DFT results

Compound & System & Functional & Remark & Gallium–silicon distance for the 3 closest silicon neighbors [Å] & Ga–Si stretching force constant for the 3 nearest Si neighbors [eV/Å²] & Ga–Si distance (4th nearest Si atom) [Å] & Ga–Si stretching force constant for the 4th nearest Si atom [eV/Å²] \\
\hline
4H-SiC & carbon-site gallium (Ga$_\text{C}$), 4H, C(h) site, charge state +2, 3 unpaired electrons & HSE06 & its small supercell probably lowers the symmetry; from a small supercell, whose images affect the defect strongly & 2.24 & 11.8 & 2.25 & 11.0 \\